Calculated properties

compound  system  method  remark  back bonds broken per computational cell
Cl-exchanged Si(111):H (one H per top Si atom) with 0.9 H per nm² converted to Cl  1.15 nm² surface cell  r2SCAN+rVV10  -  0.0
hydroxylated monoclinic ZrO2(-111), with 4.5 bridging OH per nm², after replacing 4.5 OH per nm² by F  1.33 nm² cell  r2SCAN+rVV10  -  0.0
TiO₂(110) (rutile, initially clean) following 1:2 O-to-F exchange of 2.6 O/nm²  1.15 nm² surface cell  r2SCAN+rVV10  sensitive to the slab's thickness  0.0
S adsorbed on clean Ni(111), coverage 1.6 nm⁻²  0.62 nm² surface cell  r2SCAN+rVV10  its electronic state is in doubt  0.0